tetragonal F6InNaTl2 [I4/m, #87] / DFT-LDA (remark: doubtful: it includes the strain energy of another functional's geometry) / ΔH_f -2.44 eV/atom
orthorhombic AlCuPt2 [Pmmm, #47] / TM / near-Fermi-level density of states (DOS, window half-width ≈ 0.2 eV) 0.240 states/eV per atom / average Fermi velocity 8.376 10⁵ m/s
monoclinic AlCu [P2/m, #10] / r²SCAN / computed E_gap 0.00 eV; vs experiment: AlCu (C2/m): band gap = 0 eV (metallic, no gap)
Sr2CdP2 [Cmc21] / DD-r2SCANH+SOC / computed E_gap 1.91 eV
triclinic F6PdSc [P-1, #2] / HSE / ΔH_f -2.65 eV/atom
CaHOF [R3m], +1.6% biaxial strain in the (0001) plane / vdW-DF3-opt2 / strain energy 2.538 meV atom⁻¹ / avg. in-plane stress (+ = tension) 1.949 GPa
rhombohedral barium cyanamide [R-3m, #166], -1% biaxial strain parallel to (0001) / GW (G₀W₀@r2SCAN) / computed lowest direct bandgap 5.831 eV
half-Heusler AlLiSn / GGA-PBEsol (remark: without LO-TO splitting) / highest optical phonon frequency at Γ 282 cm⁻¹